Calculated properties

Task: estimate the DFT (r2SCAN) result for the basal Shockley partial with an angle of 90° between its Burgers vector and line direction in InN (P6_3mc) (b = 1/3⟨1-100⟩, line direction ⟨11-20⟩, slip plane (0001), lowest-energy core structure found, dislocation dipole array with core separation 12 Å) (remark: not checked against measurements).
Answer: lower bound of the signed atomic volume change (Voronoi, vs. bulk) at the nitrogen core -32.1 % and max[(V_Voronoi − V_bulk)/V_bulk] over atoms at the N core 11.5 %

Q: What does rev-vdW-DF2 on r2SCAN+rVV10 geometries give for one Bi atom on free-standing monolayer GaSe with one Se vacancy in the upper face (remark: not checked against measurements; may not be converged)?
A: The Ea for penetration of the sheet from above, from the landing site is 2.94 eV and the permeation barrier through the sheet from the lower side, relative to the adsorption site where the atom lands is 0.52 eV.

Q: What does r2SCAN + SOC + Boltzmann transport with a constant relaxation time give for Pt2In3 (P-3m1) (structure optimized with r2SCAN) (remark: the same calculation in r2SCAN missed its lab check on Hall coefficients for a constant mean free path)?
A: The ordinary low-field Hall coefficient RH for B ∥ a at 295 K (negative for electrons) is 5.26 ×10⁻¹⁰ m³/C, the ordinary Hall coefficient R0 in the low-field limit (T = 295 K, H ∥ c, negative for electrons) is 5.55 ×10⁻¹⁰ m³/C and the low-field ordinary Hall constant at 295 K, averaged over field directions (positive if hole-like) is 5.36 ×10⁻¹⁰ m³/C.

Task: estimate the PBE0-D3(BJ)//ωB97X-D3(BJ) result for the gas-phase dissociative electron attachment e⁻ + HNEt2 → CH3CH2NHCH2 + CH3⁻ (parent molecule: diethylamine) (remark: not checked against measurements).
Answer: thermochemical threshold at 0 K 3.42 eV

Q: What does r2SCAN+rVV10 give for perovskite CaTiO3 with 2 Ga for Ti and 1 O vacancy in 8 formula units (lowest arrangement found, stress-free, space group Pm, pseudocubic axes a ≤ b ≤ c) (remark: not checked against measurements; includes local shifts around the defects)?
A: The mean polar displacement Δ_Ti along a is 0.030 Å, the average polar shift of Ti in the b direction is 0.009 Å and the polar displacement parallel to c averaged over titanium sites is 0.000 Å.

Task: estimate the r2SCAN+rVV10 result for Al at an interstitial site in wurtzite CdS (remark: the spin is unsure; a lower state may be missing; the guest may have taken a host atom's site).
Answer: number of unpaired electrons (q = +3) 0.0, number of unpaired electrons (q = +2) 1, number of unpaired electrons (q = +1) 0.0 and local magnetic moment on the Al atom in charge state +2, within its PAW sphere 0.00 μB

Q: What does rev-vdW-DF2 give for the reaction CN* → C* + N* on Si-terminated CoSi2(111) precovered with 16.1 Si per nm² (1.12 nm² cell) (remark: this method missed its lab check on clean surfaces' barriers; the saddle has no imaginary mode on a rigid slab; the surface itself rearranges)?
A: The Ea from the adsorbed reactant is 1.78 eV and the difference in gas-referenced transition-state energy between the covered and clean surfaces (covered − clean) is -0.45 eV.

Task: estimate the PBE0-D3(BJ)//ωB97X-D3(BJ) result for the InBr⁻ + Br dissociation channel of electron attachment to an isolated InBr2 molecule (remark: not checked against measurements).
Answer: thermochemical threshold at 0 K 0.94 eV

Task: estimate the DFT (r2SCAN) result for an In atom (bonded to 5 O and 1 H; to 6 O without the defect; 1.89 Å from the defect) at an O vacancy holding two H (charge +2; as one H on metal and a hydroxyl; the missing O was bonded to 1 In and 3 Zn; nearest metals Zn at 1.8 Å, In at 2.0 Å, Zn at 2.4 Å, Zn at 2.4 Å and In at 3.6 Å) in amorphous In-Ga-Zn oxide (In:Ga:Zn = 5:1:6) (remark: such values missed their lab check, which had only other elements; a learned potential made the glass; includes a lasting rearrangement of the glass).
Answer: ¹¹⁵In quadrupole coupling C_Q (eQV_zz/h) 102 MHz and electric field gradient asymmetry parameter 0.47

Task: estimate the PBEsol + Landauer transport result for S substituting for Cu at the (211) twin boundary in θ-CuAl2 (2.71 solute atoms per nm²) (remark: the same calculation in r2SCAN missed its lab check on pure metals' clean boundaries; may include another fault beside the boundary; the solute changed the boundary's structure; may not be converged).
Answer: impurity-induced excess boundary resistance (resistance × area) 0.293 fΩ m², area-specific resistance 1.16 fΩ m², mean electron reflectivity 53.4 % and area-normalized Landauer conductance 0.4604 ×10¹⁵ S/m²

Task: estimate the transition-state theory on ωB97M-V//r2SCAN+rVV10 result for the reaction O-H* + Hf(NO3)4 → O-Hf(NO3)3* + HNO3 at a full inhibitor layer of acetic acid (bound by AcOH + OH* → C2H3O2* + H2O; 3.4 per nm²), less one molecule per cell, on amorphous SiO2 with 4.1 OH per 100 Å² of surface (1.45 nm² supercell, gas pressure 10 Pa) (remark: not checked against measurements; one patch of a glass that a learned potential made; the slab has a lower form; with estimated vibrations).
Answer: log10 of the site-normalised net rate (s⁻¹) at 150 °C, parallel reactions not considered 1.4, log10 of the site-normalised net rate (s⁻¹) at 250 °C, parallel reactions not considered 2.6 and log10 of the site-normalised net rate (s⁻¹) at 350 °C, parallel reactions not considered 1.9

Q: What does PBE0-D3(BJ) on r2SCAN+rVV10 geometries give for one CO molecule in hydrogenated amorphous silicon carbonitride (a-SiCN:H, 21 at.% H, Si46N32C26H28 cell) (min.-energy site, 1 cell, d(center–nearest atom) = 2.16 Å in pristine glass, min. contact d(O···H) = 2.48 Å) (remark: not checked against measurements; the glass is a bond-switching model; bonds of the glass change; for the intact gas, which may also react with the glass; counted from a lower form of the glass)?
A: The E(host + dissolved gas) − E(host) − E(free gas) is -0.39 eV.